Calculated properties

trigonal Mn6CN2 [P-31m], (11-20)-oriented surface, 7.1 Å thick film
functional: HSE06 hybrid DFT
remark: doubtful: it includes the strain energy of another functional's geometry
surface energy: 1.2 J/m^2

Mg4Pt2GaSi [P-6m2], neutral Pt vacancy (next to 3 Ga), 32-atom cell, from the pure elements
functional: MACE-MPA-0 (machine-learned potential)
formation energy E_f: 3.7 eV

tetragonal ZrNb4Mn5 [P4/mmm], (101)-oriented surface, 11.9 Å thick film
functional: HSE12s
remark: doubtful
electron work function: 3.5 eV

orthorhombic BaIrP [Cmce], (001)-oriented surface, 11.5 Å thick film
functional: HSE06 hybrid DFT
electron work function: 3.9 eV

tetragonal Y4CS3 [I4/mmm], (100)-oriented surface, 8.1 Å thick film
functional: GGA-PBEsol
surface energy: 0.7 J/m^2

Cu2Al2SeTe3 [Cm]
functional: GGA-PBEsol
V/N: 26 Å³/atom

Ca4CuAg3Te4F4 [I-42m]
functional: PBEsol+D3
remark: doubtful: it includes the strain energy of another functional's geometry
formation energy referenced to the P4/nmm phases of CaCuTeF and CaAgTeF: -1.987 meV per atom

hexagonal Y3PtIn3Sn2 [P-62m]
functional: optPBE-vdW
electronic DOS in a window of about ±0.2 eV centered on the Fermi energy: 0.584 states/eV per atom

NbIrNi4 [F-43m]
functional: HSE06 hybrid DFT
electronic DOS in a window of about ±0.4 eV centered on the Fermi energy: 0.649 states/eV per atom

tetragonal YRhBC [P4/nmm], neutral Rh vacancy, 32-atom host supercell
functional: HSE06 hybrid DFT
electronic DOS in a window of about ±0.4 eV centered on the Fermi energy: 0.244 states/eV per atom

hexagonal MoRu7 [P-6m2], (11-20)-oriented surface, 5.4 Å thick film
functional: r²SCAN+SOC
electron work function: 4.4 eV

rhombohedral NbCo3 [R-3m], (0001)-oriented surface, 8.2 Å thick film
functional: GGA-PBEsol
electronic DOS in a window of about ±0.2 eV centered on the Fermi energy: 0.920 states/eV per atom
spin polarisation near the Fermi level: -74.34 %
largest atomic spin magnetic moment: 1.077 μ_B

AgAlSe2O8 [C2/m]
functional: HSE06 hybrid DFT
average distance from Se to its 4 nearest neighbors: 1.638 Å

tetragonal CuZn8 [I4/mmm], Mg substituting for Zn (next to 2 Cu and 10 Zn), substituted fraction x = 1/24
functional: r2SCAN meta-GGA
electronic DOS in a window of about ±0.4 eV centered on the Fermi energy: 0.292 states/eV per atom

Sn2Se3 [Pnma], (001) surface, 21.4 Å film
functional: MS1
theoretical energy gap: 0.6 eV

tetragonal PtCu6 [I4/mmm], neutral C at an interstitial site, 35-atom host supercell
functional: SOGGA
electronic DOS in a window of about ±0.4 eV centered on the Fermi energy: 0.306 states/eV per atom

tetragonal Ti2NbCo [P4/mmm], (110)-oriented surface, 4.2 Å thick film
functional: GGA-PBEsol
electronic DOS in a window of about ±0.2 eV centered on the Fermi energy: 1.201 states/eV per atom

TaNi2Al, (110) film, about 13 Å thick, with Fe for the outermost Ni
functional: r2SCAN meta-GGA
remark: doubtful
electron work function: 4.5 eV

Hg2Zn2S3Se [Cm]
functional: GGA-PBEsol
E_f: -0.5 eV per atom

trigonal CaLa2Te3 [P-3m1]
functional: GGA-PBEsol
bulk modulus: 52 GPa

monoclinic Sc6O5 [C2/m], F substituting for O (site 3 of 3), substituted fraction x = 1/15
functional: r2SCAN meta-GGA
substitutional energy: 2.2 eV

tetragonal ordered Ba0.75Sr0.25Mg [P4/mmm], neutral Ba vacancy (14-fold site), 32-atom host supercell
functional: HSE06 hybrid DFT
electronic DOS in a window of about ±0.4 eV centered on the Fermi energy: 0.886 states/eV per atom

tetragonal PdAuIn2 [P4/mmm], Mn substituting for Pd, substituted fraction x = 1/8
functional: r²SCAN+rVV10
remark: doubtful
substitutional energy: 1.4 eV

rhombohedral CsIF6 [R-3], (11-20)-oriented surface, 16.2 Å thick film
functional: HISS
valence band maximum below the vacuum level: 9.0 eV

orthorhombic Ag2SiS3 [Cmc2_1]
functional: DFT-LDA
remark: without LO-TO splitting
highest optical phonon frequency at Γ: 568 cm⁻¹

tetragonal SrCrO4 [I4_1/a], vanadium substituting for Cr, 25% V substitution
functional: r²SCAN+rVV10
total spin magnetic moment of the cell: 1 μ_B
largest atomic spin magnetic moment: 0.212 μ_B

Pt2S3Se [P21/m]
functional: rev-vdW-DF2
V/N: 19 Å³/atom

monoclinic BiSb2As5Te6 [Pm]
functional: MACE-MPA-0 (machine-learned potential)
polycrystalline transverse sound velocity: 1.550 km s⁻¹
elastic-constant Debye temperature TD: 167.2 K

Hf3ZrSi8 [Cm]
functional: GGA-PBEsol
theoretical energy gap: 0.0 eV

monoclinic ordered Zr0.5Ti0.5Se2 [P2/m], Li substituting for Ti, substituted fraction x = 1/4
functional: r2SCAN meta-GGA
electronic DOS in a window of about ±0.4 eV centered on the Fermi energy: 0.417 states/eV per atom

rhombohedral ordered YTe0.5S0.5 [R3m], (11-20)-oriented surface, 9.9 Å thick film
functional: HSE06 hybrid DFT
electron work function: 3.2 eV

Pt3Zn2 [P4/mmm], (110) surface, 4.0 Å film
functional: BEEF-vdW
electronic DOS in a window of about ±0.2 eV centered on the Fermi energy: 0.580 states/eV per atom